First-principles data

Q: What does SevenNet-0 (machine-learned potential) give for HfPtCu₂ [P4/mmm]?
A: The elastic constant C44 is 37.38 GPa, the Poisson's ratio (Hill average) is 0.369, the longitudinal speed of sound in a polycrystal is 3.964 km/s, the transverse speed of sound in a polycrystal is 1.804 km/s and the elastic Debye temperature is 242.3 K.

Q: What does PET-OMat-S (machine-learned potential) give for Be2Zn3S2Se3 [R3m]?
A: The elastic constant C44 is 31.18 GPa, the Poisson's ratio (Hill average) is 0.275, the longitudinal speed of sound in a polycrystal is 5.115 km/s, the transverse speed of sound in a polycrystal is 2.848 km/s and the elastic Debye temperature is 349.1 K.